{"formula": "ZrO2(-111) (monoclinic, fluorinated surface, 18.0 F/nm²)", "case": "reaction Zr* + F* + H(Me2amd)(g) → Zr(Me2amd)* + HF(g) (Me2amd = N,N'-dimethylacetamidinate) at a top Zr atom (originally bonded to already come out onto the surface, 6.4 Å from its site, and has 6 F), restructured surface, 1.33 nm² supercell", "xc": "HSE06-D3(BJ)//r2SCAN+rVV10", "remark": "not checked against measurements; includes a rearrangement of the surface; the surface has many rebuilt forms, and lower ones may exist; the surface is metastable, as it has a lower form", "reaction energy of the ligand's uptake [eV]": -0.34}
{"formula": "bare Mo(110) surface", "case": "reaction [C2H5O]* + Ru(EtCp)2 → EtCp* + [C2H5O]Ru(EtCp) (Ru(EtCp)2 = bis(ethylcyclopentadienyl)ruthenium) at a full inhibitor layer of ethanol (bound by EtOH → C2H5O* + ½ H2; 5.9 per nm²), less one molecule per cell,, supercell area of 1.54 nm²", "xc": "optB88-vdW//r2SCAN+rVV10", "remark": "not checked against measurements; a lower path may exist; from a constrained structure, not a true saddle; the reference layer relaxed to a lower form", "transition-state energy (relative to the separated reactants) [eV]": 3.63, "activation barrier (from the adsorbed state) [eV]": 4.44}
{"formula": "cleavage of the Ge–O bond by HCl in water for the GeF3-OGe(OH)3 cluster model of GeO2", "case": "with 3 extra water molecules treated explicitly, 1 mol L⁻¹ preassembled etchant, via an associative pathway", "xc": "r2SCAN-D4/SMD//B3LYP-D4", "remark": "this method missed its lab check; no saddle was found, so a constrained structure stands in for it", "Gibbs energy of the first transition state relative to the separated reactants (Ge-O forms, 25 °C) [kJ/mol]": 9.7}
{"formula": "reaction Ti(CH3)Cl3(g) + 21/2 SiH2Cl2(g) → TiSi2(s) + SiCl3CH3(g) + 6 SiHCl3(g) + 3/2 SiCl2(g) + 15/2 H2(g)", "xc": "RPBE//rev-vdW-DF2", "remark": "this method missed its lab check, putting depositions too far uphill", "electronic reaction energy [eV]": 1.28, "reaction free energy with each gas at 1 bar (200 °C) [eV]": -0.88, "reaction free energy with each gas at 1 bar (300 °C) [eV]": -1.27, "reaction free energy with each gas at 1 bar (400 °C) [eV]": -1.67}
{"formula": "CoCp2 adsorbed on amorphous Si3N4 with 4.3 NH2 and 4.3 NH per nm²", "case": "coverage 0.86 per nm², intact", "xc": "ωB97M-V//r2SCAN+rVV10", "remark": "not checked against measurements; one small patch, and a learned potential made the glass; the surface is metastable, as it has a lower form", "adsorption energy (negative if bound) [eV]": -0.80}
{"formula": "gaseous Te(OH)2", "case": "name: dihydroxotellurium", "xc": "ωB97X-D3(BJ)", "Te-O distance (center to ligand) [Å]": 1.945, "O-Te-O angle [degrees]": 98}
{"formula": "amorphous InGaZnO4 (cooled at 270 K/ps)", "case": "Ga atom (bonded to 4 O at 1.82 to 1.88 Å), defect-free, quenched sample 3", "xc": "HSE06 on r2SCAN geometries", "remark": "such values missed their lab check; a learned potential made the glass", "quadrupole coupling C_Q of ⁷¹Ga [MHz]": -17.0}
{"formula": "monoclinic (P21/c) Hf0.5Zr0.5O2 with Gd on 12.5% and Ti on 6.25% of cation sites and compensating vacancies on 3.12% of O sites", "case": "stress-free, Hf13Zr13Gd4Ti2O62 SQS supercell, one configuration", "xc": "DFT-r2SCAN", "remark": "not checked against measurements; the polar phase is strongly distorted", "energy relative to the polar Pca21 phase [meV per formula unit]": -25.1}
{"formula": "(0001)-oriented AlN with NH2 (θ = 0.75) and NH3 (θ = 0.25) on separate top Al atoms, after Br-for-NH2 substitution at an areal density of 9.0 × 10¹⁴ cm⁻²", "case": "reaction NH2(surface) + HBr(g) → Br(surface) + NH3(g), cell area 1.00 nm²", "xc": "(RPA+rSE)@PBEsol//r2SCAN+rVV10", "remark": "not checked against measurements; a rebuilt layer, which a real surface needn't reach; the polar slab has an unscreened field", "mean reaction energy (from zero up to this coverage) [eV]": -0.39}
{"formula": "(Mg, Zr)-codoped w-AlN with Mg on 16.7% and Zr on 16.7% of cation sites", "case": "unstressed, one Al32Mg8Zr8N48 SQS, uniform polarity inversion across the flat-layer hexagonal state", "xc": "DFT-r2SCAN", "remark": "the same calculation in r2SCAN+rVV10 missed its lab check; real films switch at far lower fields", "intrinsic coercive field from the path's steepest slope (forward) [MV/cm]": 16.6, "intrinsic coercive field from the path's steepest slope (backward) [MV/cm]": 16.1}
{"formula": "a 2-atom Al cluster on bare NiAl(110)", "case": "lowest flat-lying form", "xc": "r2SCAN+rVV10", "shortest Al-Al distance within the cluster [Å]": 2.62, "shortest distance to a surface Ni atom [Å]": 2.38, "net Bader charge on the cluster [e]": 1.54, "net Hirshfeld spin moment on the cluster [μB]": 0.0, "adhesion energy against the free cluster frozen in this shape (positive if bound) [eV]": 5.66}
{"formula": "an extra Al atom in amorphous TaC", "case": "relaxed from the largest voids, mean over sites", "xc": "DFT-r2SCAN", "remark": "this method missed its lab check; a learned potential made the glass; the glass settled further at some sites; other atoms move most in some hops; single hops understate the barrier to diffusion", "barrier of the easiest single hop [eV]": 1.78, "solution energy at the easiest hop's saddle (against bulk Al) [eV]": 1.40}
{"formula": "the reaction SiClOH* → OH* + SiCl* on Si-terminated tetragonal MoSi2(112)", "xc": "optB88-vdW//rev-vdW-DF2", "remark": "the same calculation in rev-vdW-DF2 missed its lab check; the surface itself rearranges", "activation barrier from the adsorbed reactant [eV]": 0.42}
{"formula": "amorphous Al2O3 film on amorphous SiO2", "case": "interstitial H (charge -1; 2.2 Å into the amorphous Al2O3 from the interface; nearest its centre are H at 0.0 Å, Al at 1.7 Å and Al at 1.9 Å) in a stack", "xc": "PBEsol on HSE06 geometries", "remark": "atoms' shifts narrowly missed their lab check; one small model of the interface; includes a wider rearrangement of the stack", "initial-state O 1s binding-energy shift caused by the defect (one atom 2.5 Å from the defect's centre, the highest in value of 3 sorts there) [eV]": -0.15, "initial-state O 1s binding-energy shift caused by the defect (one atom 2.7 Å from the defect's centre) [eV]": -0.48, "initial-state O 1s binding-energy shift caused by the defect (one atom 2.9 Å from the defect's centre) [eV]": -0.17, "initial-state Al 2p binding-energy shift caused by the defect (one atom 3.1 Å from the defect's centre) [eV]": 0.24, "initial-state Al 2p binding-energy shift caused by the defect (one atom 3.2 Å from the defect's centre, the lower in value of 2 sorts there) [eV]": -0.68, "initial-state Al 2p binding-energy shift caused by the defect (one atom 3.2 Å from the defect's centre, the higher in value of 2 sorts there) [eV]": -0.53}
{"formula": "gas-phase electron-impact dissociative ionization MnO(OH)2 + e⁻ → O⁺ + Mn(OH)2 + 2e⁻", "xc": "ωB97M-V//ωB97X-D3(BJ)", "remark": "not checked against measurements; the double hybrid and the other functionals disagree", "thermochemical threshold energy at 0 K [eV]": 16.66}
{"formula": "rock salt-type Al0.67Sc0.33N:Gd (2.08% of cations)", "case": "stress-free, Al31Sc16GdN48 SQS supercell, one configuration", "xc": "r2SCAN+rVV10", "mean Bader charge of Al [e]": 2.52, "mean Bader charge of Sc [e]": 1.89, "mean Bader charge of Gd [e]": 1.85, "mean Bader charge of N [e]": -2.30}
{"formula": "gas-phase dissociative electron attachment e⁻ + AlMe(OMe) → AlMe + OCH3⁻", "xc": "r2SCAN-D4//ωB97X-D3(BJ)", "remark": "not checked against measurements", "thermochemical threshold energy at 0 K [eV]": 2.09}
{"formula": "amorphous InGaZnO_x (In/Ga/Zn molar ratio 2/1/1)", "case": "In atom (bonded to 6 O; 3.58 Å from the defect) at interstitial H (charge -1; as H on metal; nearest metals Zn at 1.5 Å, Ga at 2.1 Å, In at 2.6 Å, In at 3.2 Å and Ga at 3.5 Å)", "xc": "HSE06 on r2SCAN geometries", "remark": "such values missed their lab check, which had only other elements; a learned potential made the glass; usually not the lowest form at this charge; the sign means little, as η is near 1", "quadrupole coupling C_Q of ¹¹⁵In [MHz]": 221}
{"formula": "a-GaZnO (Ga:Zn = 5:1)", "case": "O atom (bonded to 3 Ga; to 4 Ga without the defect; 3.98 Å from the defect) at interstitial H (charge -1; as a hydroxyl; nearest metals Ga at 2.3 Å, Ga at 2.4 Å, Ga at 2.4 Å, Ga at 2.9 Å and Ga at 3.0 Å)", "xc": "DFT-r2SCAN", "remark": "not checked against measurements; a learned potential made the glass; metals trap two of the electrons, and in HSE06 such forms are almost never as stable as charge +1; without the cell's charged background, about 0.2 eV higher per unit of positive charge; with the core hole its sign may differ", "initial-state O 1s binding-energy shift (relative to its element's mean in the defect-free film) [eV]": -0.11, "initial-state O 1s binding-energy shift (relative to the same atom without the defect) [eV]": -0.38}
{"formula": "Si-site S at the (110) twin boundary in NiSi (MnP structure type)", "case": "solute coverage of one atom per 0.68 nm²", "xc": "RPBE", "remark": "not checked against measurements", "segregation energy from a substitutional site in bulk NiSi (negative if bound) (most stable site) [eV]": -0.25}
{"formula": "a-InZnO (In:Zn = 1:5)", "case": "Zn atom (bonded to 4 O; 3.91 Å from the defect) at an O vacancy (charge +2; the missing O was bonded to 4 Zn; nearest metals Zn at 2.1 Å, Zn at 2.5 Å, Zn at 2.6 Å, Zn at 2.7 Å and Zn at 3.7 Å)", "xc": "LAK on r2SCAN geometries", "remark": "such values missed their lab check; a learned potential made the glass; includes a lasting rearrangement of the glass", "quadrupole coupling C_Q of ⁶⁷Zn [MHz]": -20.3}
{"formula": "bare Cu(111) surface", "case": "one impact of a neutral 5 eV Cl atom, at normal incidence, aiming point 0.1 Å from the highest Cu atom, line of incidence 0.10 Å from surface Cu and 1.36 Å from Cu at a depth of 2.1 Å, substrate at 0 K, depths relative to the highest substrate atom, positive into the substrate", "xc": "r2SCAN molecular dynamics", "remark": "the total energy wasn't well conserved; one trajectory, not a mean", "kinetic energy of the projectile (at 102.3 fs) [eV]": 0.36, "kinetic energy of the projectile (at 142.5 fs) [eV]": 0.41, "kinetic energy of the projectile (at 172.9 fs) [eV]": 1.07, "kinetic energy of the projectile (at 198.4 fs) [eV]": 0.56, "kinetic energy of the projectile (at 242.8 fs) [eV]": 0.28, "kinetic energy of the projectile (at 283 fs) [eV]": 0.44}
{"formula": "gaseous RuF(CO)2", "case": "name: dicarbonylfluororuthenium", "xc": "B2GP-PLYP-D3(BJ)//ωB97X-D3(BJ)", "remark": "not checked against measurements", "vertical ionization energy [eV]": 10.08, "vertical electron affinity [eV]": 2.74, "adiabatic electron affinity [eV]": 2.99, "anion vertical detachment energy [eV]": 3.09}
{"formula": "SrNi2Ge", "sg": "P63/mmc", "case": "r2SCAN structure", "xc": "LAK + Boltzmann transport with a constant mean free path", "remark": "not checked against measurements", "transverse orbital magnetoresistance Δρ/ρ (averaged over three axes, with field times mean free path at 100 T nm) [%]": 0.80, "transverse orbital magnetoresistance Δρ/ρ (averaged over three axes, with field times mean free path at 1000 T nm) [%]": 17, "longitudinal orbital magnetoresistance Δρ/ρ (averaged over three axes, with field times mean free path at 100 T nm) [%]": 0.32, "longitudinal orbital magnetoresistance Δρ/ρ (averaged over three axes, with field times mean free path at 1000 T nm) [%]": 3.0}
{"formula": "transition state for the gas-phase ligand-exchange reaction Ga(CH3)3 + TiCl4 → Ga(CH3)2Cl + Ti(CH3)Cl3", "case": "step 1 of the 2-step singlet mechanism", "xc": "ωB97X-D3(BJ)", "Ti-C distance (bond that the reaction forms) [Å]": 2.60, "Ti-C Mayer bond order (bond that the reaction forms)": 0.37}
{"formula": "bare (001) surface of the monoclinic polymorph of WO3", "case": "ordered monolayer of the thiol C4H10S (R-SH → RS* + H*, R = butyl, H* on a surface anion), surface density 3.69 molecules per nm², 2 in each cell", "xc": "optB88-vdW on rev-vdW-DF2 geometries", "remark": "not checked against measurements; protons moved, so the layer isn't quite the equation's product", "reaction energy per molecule (from the uncoated surface and the gas, negative if favourable) [eV]": -1.40}
{"formula": "bare Ru(0001)", "case": "reaction Hf(OtBu)4 → Hf(OtBu)3* + OtBu* (Hf(OtBu)4 = tetrakis(tert-butoxo)hafnium) at a full inhibitor layer of 3-hexyne (bound by hexyne → C6H9* + ½ H2; 3.2 per nm²), less one molecule per cell,, 1.57 nm² cell", "xc": "rev-vdW-DF2//r2SCAN+rVV10", "remark": "not checked against measurements; from a constrained structure, not a true saddle; the inhibitors move aside, over an unknown barrier", "transition-state energy (relative to the separated reactants) [eV]": 2.74, "activation barrier (from the adsorbed state) [eV]": 3.47, "shift of the transition-state energy by the inhibitor (inhibited less uninhibited surface, each at its best site) [eV]": 4.40}
{"formula": "Si32C16O48H32 supercell representing OSG (SiCOH) with one CH2 bridge per three oxygen bridges", "case": "reaction Si-C + H2O → Si-OH + H-C of one molecule with one Si-C bond, single site chosen for a low-energy transition state: bond length 1.86 Å, Si under attack with 3 O and 1 C neighbors, departing C with 2 H and 2 Si neighbors and angles to the bond of 110°, 110° and 112°", "xc": "rev-vdW-DF2 on r2SCAN+rVV10 geometries", "remark": "the same calculation in r2SCAN+rVV10 missed its lab check on reaction energies; the glass is a bond-switching model", "reaction energy (from the free gas and the empty glass, negative if favourable) [eV]": -0.77}
{"formula": "gas-phase electron-impact dissociative ionization CrOBr3 + e⁻ → O⁺ + CrBr3 + 2e⁻", "xc": "B2GP-PLYP-D3(BJ)//ωB97X-D3(BJ)", "remark": "not checked against measurements; spin-contaminated", "thermochemical threshold energy at 0 K [eV]": 17.70}
{"formula": "isolated neutral Cu–As atom pair", "case": "projectile: Cu, target: As at rest, energy: lab frame, scattering: classical, potential: repulsive part, state: lowest found", "xc": "scalar-relativistic r2SCAN", "remark": "not checked against measurements", "nuclear stopping cross section (at 185 eV) [eV Å²]": 329, "nuclear stopping cross section (at 554 eV) [eV Å²]": 636, "nuclear stopping cross section (at 1848 eV) [eV Å²]": 1170, "nuclear stopping cross section (at 5545 eV) [eV Å²]": 1780}
{"formula": "hydroxylated m-HfO2(-111) surface (OH coverage: 2.3 nm⁻² terminal, 2.3 nm⁻² bridging)", "case": "band of the wag of CH2 bonded to C and Zn (mixed with the rock of CH3 bonded to C; one mode per cell) at the reacting site after the step O-H* + ZnEt2 → O-ZnEt* + C2H6, simulation cell of 1.3 nm²", "xc": "rev-vdW-DF2", "remark": "such values missed their lab check in r2SCAN+rVV10; the product may have lower forms", "harmonic wavenumber [cm-1]": 1155}
{"formula": "gaseous pyrrolidine", "case": "C atom (bonded to 2 H, N and C; one of 2 alike), gas phase, single molecule", "xc": "RPBE ΔSCF on r2SCAN+rVV10 geometries", "core-level C 1s binding energy (from the vacuum level, calibrated to one measured line) [eV]": 291.11, "core-level C 1s binding-energy shift (relative to C bonded to 4 H in gaseous CH4) [eV]": 0.27}